Computed values

r²SCAN predicts that ordered Hf0.5Zr0.25Ti0.25O2 (I-42m) has a computed smallest direct gap of 3.973 eV.
DFT-LDA gives SnReS4 (P3m1) a density of states within about 0.2 eV of the Fermi energy of 0.504 states/eV per atom, a spin polarisation of the electronic states near the Fermi level of 51.67 % and a highest spin moment of any atom of 0.636 μ_B.
LAK predicts that TiMoS4 (P-6m2) (uniaxial strain ε = -0.75% along [1-100]) (remark: doubtful: the average over energy may be far from the value at the Fermi level itself, and can even change the other way) has a density of states within about 0.2 eV of the Fermi energy of 0.134 states/eV per atom.
PBE+U gives RbGeVO4 (Pna2_1) a highest spin moment of any atom of 1.870 μ_B.
GGA-PBEsol gives ordered InGa0.5Al0.5O3 (P-6m2) (uniaxial strain ε = +2.4% along [0001]) an average Poisson strain of -0.688 %.
r²SCAN gives L10 TiGa (P4/mmm) (uniaxial strain ε = +2.4% along [001]) a mean atomic volume of 15.6 Å³ per atom.
r²SCAN predicts that Ga2AlAs3 (I-4m2) (+3% isotropic strain within the (001) plane) has an energy relative to the unstrained structure of 14.79 meV/atom and a mean in-plane stress σ_∥ (positive = tensile) of 3.331 GPa.
r²SCAN predicts that Pb3ZrNb2O9 (P4/mmm) (-1% isotropic strain within the (001) plane) has a lattice parameter a of 4.049 Å, a lattice parameter c of 12.38 Å, a volumetric mass density of 8.529 g/cm³, a mean NN distance of 2.194 Å, a shortest Zr–neighbor distance in the first coordination shell of 2.025 Å and a largest Zr–ligand distance in the first coordination shell of 2.122 Å.
PBE+U predicts that GdCo9In4 (I4/mcm) has a lattice parameter a of 8.464 Å and a lattice parameter c of 12.05 Å.
WC predicts that ordered Hf0.5Zr0.5 (P-6m2) (-4.5% isotropic strain within the (0001) plane) has a computed band-gap energy of 0.00 eV.
r²SCAN gives wurtzite ZnS (P6_3mc) (uniaxial strain ε = +2.25% along [0001]) an energy relative to the unstrained structure of 3.773 meV/atom and a uniaxial stress (+ tensile, − compressive) of 2.994 GPa.
B3LYP gives MgCdZn4O6 (P3m1) a computed smallest direct gap of 2.121 eV.